Calculated properties

formula & space group & system & method & remark & shortest Ta-Al distance (among the unstrained crystal's neighbours, at the highest stress) [Å] & longest Ta-Al distance (among the unstrained crystal's neighbours, at the highest stress) [Å] & shortest Al-Al distance (among the unstrained crystal's neighbours, at the highest stress) [Å] & longest Al-Al distance (among the unstrained crystal's neighbours, at the highest stress) [Å] \\
\hline
TaAl$_{3}$ (tantalum trialuminide) & I4/mmm, no. 139 & D022 structure, under a constant hydrostatic tension of 2 GPa, in tension along [100], other stresses relaxed, stress and strain counted from the hydrostatic state & r²SCAN & past the first instability in r2SCAN & 2.79 & 3.09 & 2.82 & 3.07 \\